- bare ZrN(100) following oxygen adsorption, 14.3 × 10¹⁴ cm⁻² O added, surface area of 0.84 nm² per cell: r2SCAN+rVV10 (remark: a rebuilt layer, which a real surface needn't reach; the slab may be too thin) mean Bader charge (added O bonded to 3 Zr) -1.34 e, mean O-Zr bond length (added O bonded to 3 Zr) 2.127 Å